Calculated properties

| compound | case | theory | remark | electron affinity [eV] |
|---|---|---|---|---|
| WRe2S3Se3 | sheet, in-plane εxx = εyy = -2% | DFT (PBE) | doubtful | 4.23 |